Calculated properties

BaSrZrTiO6 [I-4] by GGA-PBEsol (remark: doubtful: the cell and its end members may not have kept one structure) -> energy relative to the composition-weighted average of BaSrZr2O6 and BaSrTi2O6 in their I-42m forms 5.081 meV per atom